According to r2SCAN, AlSi2B4O5N4(OH) (No. 2) has a formation energy of -2.17 eV per atom.
At the r2SCAN level, CaY2O4 (No. 227) shows a formation energy of -3.63 eV per atom.
According to r²SCANh, FeCr7N16 (No. 187) has a formation energy of -0.07 eV per atom.
At the r2SCAN level, BaMg2GaAlN4 (No. 10) shows a formation energy of -1.00 eV per atom.
At the r2SCAN level, YAgO2 (No. 166) shows a formation energy of -2.49 eV per atom.
According to r2SCAN, MAX-phase Sc2GaC has a formation energy of -0.62 eV per atom.
At the r2SCAN level, NbFe10Co16Ni8Ga13 (No. 25) shows a formation energy of -0.26 eV per atom.
According to r2SCAN, Ba5In2Hf2O11F2 (No. 139) has a formation energy of -3.18 eV per atom.
At the PBEsol level, Ba3GeO (No. 63) shows a formation energy of -1.27 eV per atom.
At the r²SCANh level, Cd3Zn4Al4Se12 (P1) shows a formation energy of -0.89 eV per atom.
According to HSE06, SnVO4 (Cmmm) has a formation energy of -2.10 eV per atom.
At the r2SCAN level, Cu2ZnGeO4 (No. 13) shows a formation energy of -1.28 eV per atom.
At the r2SCAN level, TiVB3 (No. 51) shows a formation energy of -1.02 eV per atom.
According to r2SCAN, AgMgPS4 (Pna21) has a formation energy of -0.66 eV per atom.
At the r²SCAN+rVV10 level, GdAg7CdSn3Te4Se8 (P1) shows a formation energy of -0.38 eV per atom.
At the HSE06+D3 level, HgCd(SH)SCl (No. 11) shows a formation energy of -0.55 eV per atom.
At the r2SCAN level, Hf5NbSi10As2 (No. 11) shows a formation energy of -0.61 eV per atom.
At the r²SCAN+rVV10 level, CdZnBe2S4 (No. 7) shows a formation energy of -1.03 eV per atom.
According to r2SCAN, face-centered cubic Hf has a formation energy of 0.09 eV per atom.
At the r2SCAN level, 2H-WTe2 (P63/mmc) shows a formation energy of -0.09 eV per atom. Experimentally, WTe2 (Pmn21) has a formation enthalpy of -38 kJ/mol (single crystal, 298.15 K, fluorine combustion calorimetry).
According to r²SCAN+U, Mg2VF6 (No. 136) has a formation energy of -3.56 eV per atom.
At the r²SCAN+rVV10 level, D019 WIr3 shows a formation energy of -0.37 eV per atom.
According to r2SCAN, Hf3CuC2 (No. 194) has a formation energy of -0.70 eV per atom.
According to r2SCAN, Dy(IO3)3 (P21/c) has a formation energy of -1.07 eV per atom. Experimentally, Dy(IO3)3 (phase not stated) has a formation enthalpy of -329 kcal/mol, or -1.1 eV/atom (298 K).